| Formula | Space group | Case | Theory | Result | experimental value |
|---|---|---|---|---|---|
| UOs2 | No. 194 | - | r2SCAN meta-GGA | D_calc 19.35 g/cc; energy relative to competing phases 27 meV/atom; cohesive energy 7.39 eV per atom; Fermi-level density of states 1.13 per eV per atom | UOs2 (MgCu2 type (C15), Fd-3m): density = 19.42 g/cm³ (297 K, X-ray powder diffraction) |
| chervetite (Pb2V2O7) | - | - | r2SCAN+U | D_calc 6.32 g/cc; energy relative to competing phases -25 meV/atom | density = 6.38 g/cm³ (chervetite, calculated from X-ray cell) |
| La2PS | No. 166 | - | r2SCAN+rVV10 | D_calc 5.35 g/cc; energy relative to competing phases -4 meV/atom; cohesive energy 5.97 eV per atom; Fermi-level density of states 0.36 per eV per atom | - |
| Cu32N | No. 221 | non-spin-polarized | r2SCAN meta-GGA | D_calc 9.05 g/cc; cohesive energy 3.86 eV per atom; Fermi-level density of states 0.294 per eV per atom | - |